Computed values

formula & space group & system & theory & mean lattice constant a (of the host's cell) [Å] \\
\hline
Mo & Im-3m & ordered alloy with Cr on 1 of 16 Mo sites, neutral Mo15Cr cell of symmetry Pm-3m & DFT (r2SCAN) & 3.135 \\